NaTaBr$_6$ (C2/m)
functional: rVV10
E$_{form}$: -1.3 eV atom⁻¹

VTeI (P21/m)
functional: rSCAN
magnetic moment per atom: 0.7 Bohr magnetons per atom

Ba$_3$SSe$_2$ (P-3m1), substitutional nitrogen on the sulfur site, substituted fraction x = 1/4
functional: r2SCAN
remark: doubtful
highest spin magnetic moment among all atomic sites: 0.587 Bohr magnetons

Mn$_2$CoAl (F-43m), substitutional gold on the cobalt site, substituted fraction x = 1/8
functional: r2SCAN
lattice parameter a: 5.971 Å
mean dopant–neighbour distance over the 8 closest atoms: 2.677 Å
relative change in volume per atom: 3.287 %

Pt2Si (I4/mmm), Li substituting for Pt, 1 in 32
functional: vdW-DF3-opt1
remark: doubtful: it includes the strain energy of another functional's geometry
ΔE$_{sub}$: 0.6 eV

CdCl$_2$ (R-3m), 2D slab, 3-layer
functional: PBEsol+D3(BJ)
electron affinity: 4.4 eV

MgBe2S3 (Cc)
functional: r2SCAN
lattice parameter a: 6.265 Å
b-axis lattice constant: 10.97 Å
c lattice constant: 6.206 Å

alpha-Zn$_3$BPO$_7$, substitutional selenium on the oxygen site (site 1 of 9), substituted fraction x = 1/28
functional: r2SCAN
ΔE$_{sub}$: 3.9 eV

Fe$_2$Ni (Pnma)
functional: PBEsol
mean density of states in a window of roughly ±0.4 eV centred on E$_F$: 1.222 states/eV per atom
spin polarisation near the Fermi level: -7.26 %
highest spin magnetic moment among all atomic sites: 2.295 Bohr magnetons

RhPt2Zn (R-3m)
functional: r2SCAN
lattice parameter a: 2.775 Å
c lattice constant: 26.11 Å
mass density: 15.97 g/cm3
mean nearest-neighbor separation: 2.669 Å
shortest interatomic distance d$_{min}$: 2.635 Å

K$_2$NaNbSe$_4$ (I-42m), (001) slab, 10.9-Å-thick slab
functional: PBEsol
valence band maximum below the vacuum level: 5.3 eV

CaIrInGa$_2$Al (Pmma), (001) slab, 21.3-Å-thick slab
functional: r2SCAN+SOC
mean density of states in a window of roughly ±0.2 eV centred on E$_F$: 0.365 states/eV per atom

HfZrCN (P3m1), neutral zirconium-on-hafnium antisite (site 1 of 3), cell size N$_{atoms}$ = 36
functional: HSE03
mean density of states in a window of roughly ±0.4 eV centred on E$_F$: 0.199 states/eV per atom

ZrMnGe, (001) film, about 14 Å thick (on the ordered crystal's own axes), with Hf for the outermost Zr
functional: SOGGA
magnetic moment per atom: 0.0 Bohr magnetons per atom

Rh2ZnB (P21/m), neutral Zn vacancy, 32-atom cell
functional: SOGGA11
mean density of states in a window of roughly ±0.4 eV centred on E$_F$: 0.445 states/eV per atom

SrMg$_2$InGe (I4mm)
functional: HSE06
mean density of states in a window of roughly ±0.4 eV centred on E$_F$: 0.225 states/eV per atom

ZrNb$_2$Te$_6$ (C2/m), 2D slab, 2-layer
functional: r2SCAN+D3(BJ)
remark: doubtful: the cells may differ in a second way, such as a distortion that only some of them made, so their differences needn't come from the stated change
mean density of states in a window of roughly ±0.2 eV centred on E$_F$: 0.652 states/eV per atom

Rb$_3$LaCl$_6$ (C2/m), (010) slab, 8.0-Å-thick slab
functional: r2SCAN
γ$_{surf}$: 0.1 J m-2

ScTa$_2$Al$_4$ (I4/mmm), substitutional cadmium on the scandium site, substituted fraction x = 1/4
functional: PET-MAD-S 1.6 (machine-learned potential)
ΔE$_{sub}$: 2.6 eV

Ta$_3$NbCo$_{12}$ (P-6m2), neutral cobalt-on-tantalum antisite (site 2 of 2), cell size N$_{atoms}$ = 48
functional: MS-PBEl
remark: doubtful
net spin magnetic moment per cell: 27.66 Bohr magnetons

NaLiTiTeO$_6$ (R3)
functional: rMS-RPBEl
remark: doubtful
effective mass of electrons: 1.19 m₀

TaWSSe$_3$ (P-6m2)
functional: optB88-vdW
mean density of states in a window of roughly ±0.4 eV centred on E$_F$: 0.405 states/eV per atom

Ba6SbAsCl2Br4 (I4/mmm)
functional: HSE06
volume per atom: 42 Å³ per atom

Ru$_2$AlP (Cmcm), (100) slab, 6.1-Å-thick slab
functional: SOGGA
remark: doubtful
mean density of states in a window of roughly ±0.2 eV centred on E$_F$: 0.686 states/eV per atom

Li$_3$H$_3$N$_2$ (Pm), neutral native nitrogen interstitial, cell size N$_{atoms}$ = 32
functional: LDA
net spin magnetic moment per cell: 1 Bohr magnetons
highest spin magnetic moment among all atomic sites: 0.441 Bohr magnetons

Sc$_4$Pt$_2$CuCd (C2/m)
functional: HSE06
theoretical electronic band gap: 0.0 eV

Co6NiPd (Pmm2)
functional: r2SCAN
mean density of states in a window of roughly ±0.4 eV centred on E$_F$: 0.773 states/eV per atom
spin polarisation near the Fermi level: -68.49 %
highest spin magnetic moment among all atomic sites: 1.890 Bohr magnetons

AlB2-type ScB$_2$ (P6/mmm), substitutional nitrogen on the boron site, substituted fraction x = 1/16
functional: HSE06
ΔE$_{sub}$: 1.0 eV

Hf$_4$Bi$_2$SbP (P-3m1), substitutional zirconium on the hafnium site (3-fold site), 25% Zr doping
functional: r2SCAN
mean density of states in a window of roughly ±0.4 eV centred on E$_F$: 0.307 states/eV per atom

eulytite (Bi$_4$Si$_3$O$_{12}$), substitutional molybdenum on the silicon site, substituted fraction x = 1/6
functional: r2SCAN
mean dopant–neighbour distance over the 4 closest atoms: 1.863 Å
relative change in volume per atom: 2.901 %

K$_2$CdGeSe$_2$S$_2$ (C2)
functional: PBEsol
effective mass of electrons: 0.50 m₀

CoSn, slab cut parallel to the (10-10) plane, ≈10 Å thick, Sn → Si substitution at the outermost Sn sites
functional: PBEsol+SOC
magnetic moment per atom: 0.1 Bohr magnetons per atom